With PBEsol ΔSCF on r2SCAN+rVV10 geometries, we obtain for a Ti atom (bonded to 4 Cl, and to 2 O of the surface) of intact adsorbed TiCl4 on bare amorphous Al2O3 (coverage 0.90 per nm²) (remark: its lab check passed, but had no case like this; one small patch, and a learned potential made the glass; its calibration, in a metal, may not carry over; at best metastable, as a reacted form is lower; less sure, as electrons probably drifted into a level that the hole pulls down; less sure for a transition metal in a compound) a Ti 2p3/2 core ionization energy (relative to the vacuum level of the surface with no adsorbate, calibrated using one experimental peak) of 463.65 eV.

With ωB97X-D3(BJ), we obtain for the transition state of the gas-phase protolysis WH2Cp2 + (CH3)2NNH2 → WH(CH3N(CH3)NH)Cp2 + H2 (on the singlet surface) a r_H–H (bond being formed) of 1.54 Å and a MBO of the forming H–H bond of 0.24.

With G0W0@ωB97X-D3(BJ)//ωB97X-D3(BJ), we obtain for gaseous AlF(OH)2 (name: fluorodihydroxoaluminium) an E_B of occupied level 1 (numbered from the HOMO, degenerate levels grouped) of 12.5 eV.

Calculations on the fcc Cu(111)/O (15.1 atoms/nm²)/fcc Cu(111) interface (aligned leads with parallel close-packed rows, layers given bottom to top) with LAK + Landauer transport (remark: the same calculation in r2SCAN missed its lab check on sharp joins of pure metals; an idealized interface) yield a RA of 2.35 fΩ m², a mean probability of electron backscattering at the interface of 72.4 % and a conductance per area from the Landauer formula of 0.3085 ×10¹⁵ S/m².

Calculations on a Hf atom (bonded to 6 O at 2.05 to 2.37 Å and 1 N at 2.09 Å; bonded to the added N; 2.8 Å into the orthorhombic Hf0.5Zr0.5O2 from the electrode's outer plane that the polarization points towards) at interstitial N (1.5 Å outside the electrode's outer plane that the polarization points towards) in a stack of orthorhombic Hf0.5Zr0.5O2 between TiN(111) electrodes with 5.6 more O per nm² with LAK ΔSCF on r2SCAN geometries (remark: atoms' shifts narrowly missed their lab check; one small model of the interface; the oxide has a head-to-head domain wall; includes a wider rearrangement of the stack; without the defect, a final state screened by an electron from the metal, up to 1 eV under the poorly screened one; a final state screened by an electron from the metal, up to 1 eV under the poorly screened one; the frozen core made Hf's shifts 21% too large in test molecules) yield a Hf 4f binding energy shift with respect to the same atom without the defect of -0.46 eV.

With PBEsol at r2SCAN's lattice, we obtain for the B–C complex (B_{Si}–C_{Si}) in 3C-silicon carbide (3C polytype, charge 0, Cs symmetry, local vibrational mode: the highest of 6, mostly of atoms other than the defect's C and B, in a phonon gap) (remark: its lab check passed, but had no case like this) a harm. freq. of 707 cm⁻¹.

Calculations on Ti-site Ta (Ta_{Ti}) in rhombohedral barium titanate (each chemical potential set to the energy per atom of the pure element) with rev-vdW-DF2 with HSE06 band edges (remark: not checked against measurements) yield an E_form (E_F at midgap) of -0.63 eV and a lowest-formation-energy charge state at midgap of 1 e.

Calculations on Hf on Zr's site next to Y on Zr's site in monoclinic ZrO2 (P21/c) (charge +1, spin 1, about C1 symmetry, nucleus: O with 2 Zr at 2.12 to 2.14 Å, 1 O at 2.26 Å and 1 Y at 2.26 Å, 2.65 Å from the atom with the most spin) with r2SCAN on HSE06 geometries (remark: in a test radical the isotropic part was over 25% off the all-electron value) yield an isotropic hyperfine interaction with the oxygen-17 nucleus of -42.3 MHz and an electron–nuclear dipolar coupling constant T for ¹⁷O (A∥ = A_iso + 2T) of -36.0 MHz.

Calculations on GaN(10-10) with one NH₂ on each top Ga and one H on each top N, after 6.1 NH₂ per nm² are replaced by Br (0.99 nm² supercell) with rev-vdW-DF2//r2SCAN+rVV10 yield a vacuum-level shift ΔE_vac from the unmodified surface, with the slab-interior potential as reference of 2.04 eV.

With DD-PBE0 on HSE06 geometries, we obtain for Ti-site Cr (Cr_{Ti}) in antiferrodistortive strontium titanate (q = -1, S = 3/2, approximately C1 symmetry) (remark: some of the distortion may be the host's own; its structure isn't quite that of the measured centre) a net unpaired spin on all chromium atoms combined of 2.72 electrons, a net unpaired spin on all oxygen atoms combined of 0.17 electrons, a net unpaired spin on all strontium atoms combined of 0.01 electrons and a net unpaired spin on all titanium atoms combined of 0.10 electrons.

Calculations on an O vacancy near the SiO₂/Si₀.₇₅Ge₀.₂₅(001) interface, with Si₀.₇₅Ge₀.₂₅ strained to Si (5.7 Å into the amorphous SiO2 from interface 1, total charge 0, reaction: Si-Si + HCl → Si-Cl + H-Si) with RPBE (remark: one path at one site in one model; an end point may not be fully relaxed; may include a change elsewhere in the stack; not checked against measurements) yield a final-state energy relative to the isolated neutral site and gas-phase HCl of -0.09 eV.

Calculations on the band of the W-F stretch of F bonded to W (one mode per cell) at the reacting site after the step WF6 → WF5* + F* on bare Mo(110) (1.1 nm² cell) with rev-vdW-DF2 (remark: not checked against measurements; the product may have lower forms) yield an IR band intensity per simulation cell (electric field along the surface normal) of 110 km/mol.

Calculations on the reaction Hf-O + H2S → Hf-SH + H-O of one molecule with one Hf-O bond in HfO₂ with an amorphous structure (for one representative 2.01 Å Hf–O bond, attacked Hf coordinated by 5 O, leaving O by 3 Hf, at 104° and 137° to the breaking bond) with r2SCAN+rVV10 (remark: not checked against measurements; a learned potential made the glass; other bonds change too; the search is unsure in glasses with a metal) yield an energy of the unreacted molecule adjacent to the bond vs. the isolated molecule and guest-free glass of 4.65 eV.

With r2SCAN meta-GGA, we obtain for an O atom (neighbours Zn at 1.93 Å (which has 3 O), Zn at 1.95 Å (4 O), Zn at 1.98 Å (5 O), Zn at 2.01 Å (4 O); 2.67 Å from the defect) at an O vacancy holding one H (charge -1; as H on metal; the missing O was bonded to 1 Ga and 3 Zn; nearest metals Zn at 1.8 Å, Zn at 1.9 Å, Ga at 2.3 Å, Zn at 2.4 Å and Zn at 3.3 Å) in amorphous gallium-zinc oxide (1:2 Ga:Zn) (remark: such values missed their lab check; a learned potential made the glass; metals trap two of the electrons, and in HSE06 such forms are almost never as stable as charge +1; includes a lasting rearrangement of the glass) a ¹⁷O NMR quadrupolar coupling parameter C_Q of -1.43 MHz and an electric field gradient asymmetry parameter of 0.21.

With TASK on r2SCAN geometries, we obtain for cubic SiC (3C, F-43m) with 3.12% of the carbon atoms replaced by lead (1.5×10²¹ cm⁻³) (neutral dopants in a periodic supercell, undoped r2SCAN lattice parameters, without SOC) (remark: not checked against measurements; the conduction band edge is ill-defined) a conduction band edge shift ΔE_c on doping (lowest split level) of -0.502 eV, a spectral weight of the lowest level of the split conduction band edge of 31 %, a doping-induced shift of the second-lowest level of the split conduction band edge of 0.176 eV and a spectral weight of the second-lowest level of the split conduction band edge of 64 %.

With HSE06 hybrid DFT, we obtain for Hf-site Ni (Ni_{Hf}) in tetragonal hafnium silicate (HfSiO₄) (I4₁/amd) (charge 0, spin 1, about C1 symmetry, nucleus: O with 1 Si at 1.63 Å, 1 Hf at 2.06 Å and 1 Ni at 2.14 Å, 2.14 Å from the atom with the most spin) a ¹⁷O principal hyperfine coupling constant (smallest in magnitude) of -12.5 MHz, an intermediate-magnitude principal value of the ¹⁷O hyperfine tensor of -12.5 MHz, a ¹⁷O HFC principal value A_ii (greatest in magnitude) of -24.2 MHz and a core-polarization contribution to the ¹⁷O isotropic hyperfine coupling constant of 2.27 MHz.

With r2SCAN on r2SCAN+rVV10 geometries, we obtain for cadmium-doped γ-InSe, R3m, with Cd substituting for 6.25% of the In atoms (1.1×10²¹ /cm³) (3D bulk layered phase, charge-neutral ordered dopants, site bonded to 3 Se and 1 In, lower half of its layer along z, undoped r2SCAN+rVV10 cell, 3m dopant site, no spin-orbit) (remark: not checked against measurements; another form is close in energy, and other methods may prefer it) a Bloch spectral weight of the unfolded band at the Fermi level E_F of 68 %, a Cd character of the band at the Fermi surface of 7.3 % and a projected weight of the undoped band on the atom to be replaced, at the Fermi surface of 1.9 %.

With r2SCAN meta-GGA, we obtain for the nearest metal to an H on metal at an O vacancy holding one H (charge -1; with two electrons trapped on metals) in amorphous indium-gallium oxide (1:5 In:Ga) (remark: such values missed their lab check; a learned potential made the glass; some sites may ionize in a larger cell; some sites include a lasting rearrangement of the glass; most sites are probably less stable than at charge +1) a magnitude of the ⁷¹Ga quadrupole coupling constant C_Q, averaged over 22 sites where the metal is Ga of 21.3 MHz, a minimum absolute ⁷¹Ga quadrupolar coupling constant C_Q among 22 sites where that atom is Ga of 7.9 MHz, a largest absolute ⁷¹Ga NQCC (C_Q) across 22 sites where that atom is Ga of 37.9 MHz, a 1σ dispersion of the absolute quadrupole coupling constant C_Q of gallium-71 over 22 sites occupied by gallium of 7.8 MHz, a mean abs. C_Q(⁷¹Ga), 11 GaO_3H_1 sites of 22.0 MHz and a mean abs. C_Q(⁷¹Ga), 10 GaO_4H_1 sites of 19.4 MHz.

With r2SCAN with semicore states, we obtain for an O atom (bonded to 1 In and 3 Zn at 1.93 to 2.20 Å) in amorphous In-Zn oxide (In:Zn = 1:2) (defect-free, quenched sample 7) (remark: such values missed their lab check; a learned potential made the glass) a ¹⁷O NMR quadrupolar coupling parameter C_Q of 1.15 MHz.

Calculations on the Na–Sc complex (Na_{Mg}–Sc_{Mg}) in B1 magnesium oxide (ground-state configuration in each charge state) with DD-r2SCAN (remark: not checked against measurements) yield a relaxation volume of the defect with charge 0 of 8.4 Å3, a lowest (most negative or least positive) strain derivative of the formation energy among defect orientations, (001) biaxial tension, q = 0 of -136 meV/%, a biaxial strain coefficient of the defect formation energy ((001) plane, tensile positive), highest value over all orientations, charge state 0 of -126 meV/%, a rate of change of the formation energy with uniaxial-stress tensile strain along [110], q = 0, lowest value over orientations of -64 meV/% and a strain derivative of the defect formation energy for uniaxial stress along [110] (tensile strain positive), charge state 0, maximum over defect orientations of -59 meV/%.

Calculations on the reaction Ti(N(CH3)2)3(Cp)* → Ti(N(CH3)2)2(Cp)* + N(CH3)2* on N/Ti-terminated TiN(100) with optB88-vdW//rev-vdW-DF2 (remark: this method puts whole depositions too far uphill) yield a reaction energy relative to isolated adsorbed species, without coadsorbate interactions of -1.39 eV.

Calculations on a free-standing 2.15 nm diameter [111] nanowire of Al3Sc (Pm-3m) (151 atoms per repeat, as Al113Sc38, 300 K, current along the wire) with r2SCAN meta-GGA (remark: not checked against measurements; the k-mesh may miscount a channel) yield a ballistic conductance of 8.77 G₀, a ballistic Landauer conductance per cross-sectional area G/A of 0.187 ×10¹⁵ S/m², a ballistic conductance per area normalized to the bulk value of 0.342 and a bulk-normalized conductivity (CRTA, same τ as bulk) of 0.0814.

Calculations on an O atom (bonded to 2 In and 1 Ga; 4.00 Å from the defect) at an O vacancy (charge 0; the missing O was bonded to 1 In and 2 Ga; nearest metals Ga at 1.3 Å, In at 1.9 Å, Ga at 2.0 Å, Zn at 3.3 Å and Ga at 3.4 Å) in a-In–Ga–Zn–O with cation ratio In:Ga:Zn = 1:4:1 with HSE06 on r2SCAN geometries (remark: such values missed their lab check; a learned potential made the glass) yield a ¹⁷O NMR quadrupolar coupling parameter C_Q of 6.11 MHz.

With HSE06 hybrid DFT, we obtain for an In vacancy near the interface of pseudomorphic In0.5Ga0.5As on InP(001) (6.7 Å into the InP from interface 1, at a site bonded to 4 P) (remark: one site in one model; a metastable level; the defect moves or rebonds away from this site; this method missed its lab check) a vertical transition level relative to the valence band maximum of In₀.₅Ga₀.₅As, q = +3 → +2 of 0.73 eV, a relaxation energy after the vertical transition from charge +3 to +2 of 0.51 eV and a mass-weighted displacement ΔQ between charge states +3 and +2 of 9.5 amu^½ Å.

Calculations on atomic I on RhSi(011) (MnP prototype, axes b < a < c, Si-terminated) precovered with 20.2 Rh per square nanometre (supercell area of 1.58 nm²) with RPBE//rev-vdW-DF2 (remark: the same calculation in rev-vdW-DF2 missed its lab check on clean surfaces) yield an energy of adsorption (negative = exothermic) of -2.95 eV and a change in adsorbate binding energy from the clean surface (positive = weakened, negative = strengthened) of -1.04 eV.

Calculations on Re_Ni substitutional defect in amorphous Ni₅₅W₄₅ (averaged over sites) with r2SCAN meta-GGA (remark: a learned potential made the glass) yield a Q_B(Re) of -0.33 e, a Bader atomic volume of Re of 15.8 Å3, a μ(Re) of 0 μ_B and a d_NN of Re of 2.43 Å.

With RPBE, we obtain for an In adatom on Ni(111) a d(ad–Ni), shortest, most stable site of 2.69 Å, an elevation above the unadsorbed surface's outermost atom at the energetically lowest site of 2.28 Å, a Bader charge in the most favourable adsorption site of 0.41 e, an absolute value of the Hirshfeld-projected spin moment on the adatom, most stable site of 0.12 μ_B and a hcp versus fcc hollow energy difference, hcp minus fcc of 0.001 eV.

Calculations on As-site Gd (Gd_{As}) in α-arsenic telluride (Wyckoff letter i, multiplicity 4, bonded to 3 Te, mean bond length 2.67 Å) with HSE06 hybrid DFT yield a nearest-neighbour distance d_NN of Gd (neighbour: Te), charge 0 of 3.04 Å and a Gd off-site displacement, q = 0 of 0.85 Å.

With DFT-LDA, we obtain for rutile TiO₂ with 2 Ti replaced by La and 1 by W in a supercell of 16 formula units (minimum-energy configuration among those examined, no residual stress, sp. gr. P1, rutile parent-cell axes (a ≤ b)) (remark: the same calculation in r2SCAN+rVV10 missed its lab check; the rutile cell is partly reconstructed; the rutile cell can't hold a distortion that may lower it; the cell is polar, so this may be a frozen ferroelectric's response; undoped rutile TiO2 comes out much too soft) an a-axis soft-mode frequency of 44 cm⁻¹, a frequency of the b-polarised soft phonon of 222 cm⁻¹, a polar soft-mode frequency ω_SM along c of 188 cm⁻¹, a relative contribution of the soft mode to the lattice dielectric constant along a of 0.09, a proportion of the ionic dielectric response along b arising from the soft phonon of 0.21 and a soft-mode fraction of the ionic dielectric constant along c of 0.11.

Calculations on the reaction Ru(C2H5)Cp(CO)2* → RuCp(CO)2* + C2H5* on Ru(10-15) precovered with 8.9 CO per nm² (1.69 nm² cell) with r2SCAN+rVV10//rev-vdW-DF2 (remark: the same calculation in rev-vdW-DF2 missed its lab check on clean surfaces' barriers; the barrier may be far too high, as the path may not begin at the reactant's lowest pose; any barrier to entering the layer is left out) yield a TS energy vs. gas-phase reactant of -2.00 eV.

Calculations on a surface Ga atom (bonded to 3 O, and to O of the adsorbate; 0.2 Å below the adsorbate-free surface's top heavy atom) beside intact adsorbed MoO2Cl2 on bare β-Ga2O3(010) (coverage 0.73 per nm²) with r2SCAN+rVV10 (remark: the surface is metastable, as it has a lower form; at best metastable, as a reacted form is lower) yield a minimum Ga–O bond length of 1.76 Å, a maximum bond distance r_max(Ga–O) of 1.89 Å and an interatomic distance of the Ga-O bond (substrate to adsorbate) of 1.89 Å.

Calculations on Mg on Ga's site next to Si on Ga's site in zinc-blende GaP (F-43m) (charge 0, Cs symmetry) with RPBE at r2SCAN's lattice yield a mean bond length d_Si–P from the defect Si to its 4 nearest P atoms (64-atom host supercell, 1×1×1 k-mesh) of 2.274 Å.